Simulation summary

DFT-r2SCAN predicts that Cu substituting for Sn in CaSnO3 [R-3] (1 in 6) has a total magnetization of the cell of 1 Bohr magnetons and a largest local magnetic moment (spin contribution) of 0.491 Bohr magnetons.
DFT-PBEsol gives a neutral missing Zn atom (site 5 of 5) in trigonal CdZn5SSe5 [P3m1, No. 156] (36-atom supercell) (remark: doubtful: the moment doesn't fit the electron count, so bands are partly filled on this k-mesh) a total magnetization of the cell of 0.522 Bohr magnetons and a largest local magnetic moment (spin contribution) of 0.057 Bohr magnetons.
DD-RSH-CAM gives a neutral missing Sr atom in tetragonal SrTaNO2 [P4mm, No. 99] (30-atom supercell) (remark: doubtful) a total magnetization of the cell of 2 Bohr magnetons.
BLYP+D3(BJ) predicts that O substituting for N in Li3N [P6/mmm] (1 in 8) (remark: doubtful: the moment doesn't fit the electron count, so bands are partly filled on this k-mesh) has a total magnetization of the cell of 0.703 Bohr magnetons and a largest local magnetic moment (spin contribution) of 0.059 Bohr magnetons.
MVS gives a Sc atom occupying a Ti lattice site (site 1 of 2) in hexagonal BaTiO3 [P6_3/mmc, No. 194] (substituted fraction x = 1/6) a total magnetization of the cell of 1.006 Bohr magnetons and a largest local magnetic moment (spin contribution) of 0.111 Bohr magnetons.
DFT-r2SCAN predicts that a Fe atom occupying a W lattice site (next to 6 S) in hexagonal WSSe [P-6m2, No. 187] (substituted fraction x = 1/8) has a total magnetization of the cell of 2.064 Bohr magnetons and a largest local magnetic moment (spin contribution) of 2.569 Bohr magnetons.
DFT-PBEsol predicts that a Ti atom occupying a Sc lattice site (site 1 of 2) in orthorhombic scandium sulfide Sc2S3 [Fddd, No. 70] (substituted fraction x = 1/16) (remark: doubtful) has a total magnetization of the cell of 0.177 Bohr magnetons and a largest local magnetic moment (spin contribution) of 0.080 Bohr magnetons.
r2SCAN+rVV10 gives Pb substituting for In in In2GaAl4P7 [Imm2] (1 in 4) (remark: doubtful) a total magnetization of the cell of 0.333 Bohr magnetons and a largest local magnetic moment (spin contribution) of 0.049 Bohr magnetons.
AM05 predicts that an Ag atom occupying an Ir lattice site in hexagonal Ti-Ir-Al compound Ti2IrAl3 [P6_3/mmc, No. 194] (substituted fraction x = 1/6) (remark: doubtful) has a total magnetization of the cell of 3.447 Bohr magnetons.
r2SCAN+D3(BJ)-ATM predicts that a neutral missing Te atom (next to 4 Sc) in monoclinic cesium scandium copper telluride CsSc3Cu2Te6 [C2/m, No. 12] (36-atom supercell) (remark: doubtful: the moment doesn't fit the electron count, so bands are partly filled on this k-mesh) has a total magnetization of the cell of 1.242 Bohr magnetons and a largest local magnetic moment (spin contribution) of 0.139 Bohr magnetons.
DFT-r2SCAN gives a Pd atom occupying a Na lattice site in rhombohedral sodium aluminum lead oxide NaAlPb2O6 [R3, No. 146] (substituted fraction x = 1/4) (remark: doubtful: the moment doesn't fit the electron count, so bands are partly filled on this k-mesh) a total magnetization of the cell of 1.618 Bohr magnetons and a largest local magnetic moment (spin contribution) of 1.341 Bohr magnetons.
TASK predicts that Mg substituting for Pb in pyrite-type PbO2 [Pa-3] (25% Mg) has a total magnetization of the cell of 2 Bohr magnetons and a largest local magnetic moment (spin contribution) of 0.244 Bohr magnetons.